Ba3SiS4O (R3m), at a pressure of 0.5 GPa
functional: HSE06
volume change: -1.207 %

Cd6S5Te (R3), at 1.5 GPa
functional: HSE06
volume change: -2.562 %

SnVMoS6 (P3m1), at 3 GPa
functional: rev-vdW-DF2
volume change: -6.175 %

niobium(IV) sulfide (P-6m2), at a pressure of 3 GPa
functional: r²SCAN+D3(BJ)
volume change: -6.070 %

MgTcF6 (R-3), at a pressure of 5 GPa
functional: r²SCAN
volume change: -12.47 %

Al5NPAs3 (R3m), at a pressure of 1.5 GPa
functional: HSE06
volume change: -1.600 %

HfPt2S2Se4 (P3m1), at a pressure of 0.5 GPa
functional: HSE06+D3
volume change: -2.240 %

TiMo3S2Te6 (P3m1), at a pressure of 1.5 GPa
functional: r²SCAN+rVV10
volume change: -3.469 %

Ge4SiC (P3m1), at a pressure of 15 GPa
functional: r²SCAN
volume change: -12.37 %

Ru2Ir9Co (P4/mmm), at a pressure of 4.5 GPa
functional: r²SCAN
volume change: -1.247 %

Ge7Si6C (R3m), at a pressure of 12 GPa
functional: r²SCAN
volume change: -10.28 %

Sn4GeSi3 (P3m1), at 2 GPa
functional: r²SCAN
volume change: -3.370 %

CoNiW2P4 (P-3m1), at a pressure of 4.5 GPa
functional: r²SCAN
volume change: -1.961 %

stillwellite-type lead borophosphate, at a pressure of 6 GPa
functional: HSE06
volume change: -5.265 %

Ba2Pt3CuSn4 (P-4m2), at a pressure of 0.5 GPa
functional: r²SCAN
volume change: -0.587 %

CrTi2HfN4 (R3m), at a pressure of 4 GPa
functional: PBEsol
volume change: -1.357 %

InGa7Se5S3 (P3m1), at 1.5 GPa
functional: HSE06+D3
volume change: -4.968 %

Mg3Ag2P2S (P4/mmm), at 8 GPa
functional: r²SCAN
volume change: -7.907 %

CdI2-type silicon(IV) sulfide, at a pressure of 4 GPa
functional: HSE06+D3
volume change: -9.768 %

Nb8Re (I4/mmm), at 12 GPa
functional: r²SCAN
volume change: -5.491 %

Sr2RuS4 (I4/mmm), at 1 GPa
functional: r²SCAN
volume change: -1.338 %

HfV8Mo2W (P3m1), at a pressure of 5 GPa
functional: r²SCAN
volume change: -2.224 %

NaNCO (R3m), at 12 GPa
functional: PBEsol
volume change: -22.97 %

LaAlP2O6 (R-3m), at a pressure of 15 GPa
functional: HSE06
volume change: -8.730 %

C40H60N2O6 (P-1), at a pressure of 2 GPa
functional: rVV10
volume change: -9.400 %

B2Al5As4Bi3 (R3m), at a pressure of 1 GPa
functional: r²SCAN
volume change: -1.471 %

PbHg4S5 (I4/mmm), at a pressure of 2 GPa
functional: r²SCAN
volume change: -2.730 %

Cu4In2Sn (R-3m), at a pressure of 3 GPa
functional: r²SCAN
volume change: -4.341 %

Al5Ga2P6As (R3m), at a pressure of 4 GPa
functional: HSE06
volume change: -4.088 %

Ba4O3 (R-3m), at a pressure of 4 GPa
functional: r²SCAN
volume change: -7.558 %

Ti3MoPd2 (P-3m1), at a pressure of 16 GPa
functional: r²SCAN
volume change: -7.441 %

zinc gallium sulfide (P-3m1), at a pressure of 4 GPa
functional: HSE06+D3
volume change: -8.712 %